DFT results

At the DFT-PBE level, eulytine-type Bi4Ge3O12 shows a formation energy of -1.46 eV atom⁻¹.
At the DFT-PBE level, Sn2P2S6 (Pc) shows a formation energy of -0.36 eV atom⁻¹.
According to BEEF-vdW, with its ensemble's spread, tetragonal KO2 (I4/mmm) has a formation energy of -0.94 eV atom⁻¹. Experiment gives it a formation enthalpy of -561 kJ/mol for K2O4 (298.15 K).
At the DFT (LDA) level, NaInO2 (R-3m) shows a formation energy of -1.91 eV atom⁻¹.